Computed values

Formula, Space group, System, Functional, Result
RhClBr2, C2/m, -, r²SCAN+D3(BJ), formation energy -0.82 eV atom⁻¹
InBiO2, P63/mmc, -1.2% biaxial strain in the (11-20) plane, r2SCAN, lowest zone-center optical phonon frequency (negative if imaginary) 33.89 cm^-1
Ba2STe, R3m, -, HSE06, theoretical energy band gap 3.05 eV
BaCdBO3F, P-6, -, r2SCAN, static dielectric constant ε0 13.8